DFT results

thermal atomic layer deposition of NiSi₂ from Ni(CO)₄, followed by SiHCl₃ and then H₂, on the Si-terminated NiSi₂(111) surface, doses: 10 Pa for 2 s then 100 Pa for 10 s then 100 Pa for 10 s, with 5 s purges by a mean-field microkinetic model on r²SCAN+rVV10//rev-vdW-DF2 (worse than guessing on published processes) (remark: this model missed its lab check; growth from the precursor alone may be false; the model has no sink for the precursor's carbon, so any that stays limits growth; saturation is unsure, as dense layers rebuild the surface; no growth of NiSi2, with solid SiO2 favoured; that may be false, as this functional puts deposition too far uphill) -> net Ni growth per cycle (100 °C) 0.00 atoms/nm², net Si growth per cycle (100 °C) 0.00 atoms/nm²
thermal ALD of Ni2Si on Ni-terminated δ-Ni2Si(100) (axes b < a < c) from Ni(tmeda)Cl2, then SiH3Cl, doses: 10 Pa for 2 s then 100 Pa for 10 s, with 5 s purges, tmeda: tetramethylethylenediamine by a mean-field microkinetic model on optB88-vdW//rev-vdW-DF2 (worse than guessing on published processes) (remark: this model missed its lab check; growth from the precursor alone may be false; the model has no sink for the precursor's carbon, so any that stays limits growth; some by-products' volatility is assumed; saturation is unsure, as dense layers rebuild the surface; unlimited, CVD-like growth from an endless supply of gas, off the film's composition, with solid C favoured; the amount may depend on the film's assumed reach) -> net Ni growth per cycle (400 °C) 48 atoms/nm², net Si growth per cycle (400 °C) 97 atoms/nm²
thermal ALD, film: NiSi, starting surface: NiSi(111), mixed Ni/Si termination, pulse sequence: Ni(CO)₄, SiH₂Cl₂, doses: 10 Pa for 2 s then 100 Pa for 10 s, with 5 s purges by a mean-field microkinetic model on rev-vdW-DF2 (worse than guessing on published processes) (remark: this model missed its lab check; growth from the precursor alone may be false; the model has no sink for the precursor's carbon, so any that stays limits growth; unlimited, CVD-like growth from an endless supply of gas, off the film's composition, with solid C favoured) -> net Ni growth per cycle (300 °C) 0.91 atoms/nm², net Si growth per cycle (300 °C) 0.00 atoms/nm², net Ni growth per cycle (400 °C) 22 atoms/nm², net Si growth per cycle (400 °C) 0.00 atoms/nm²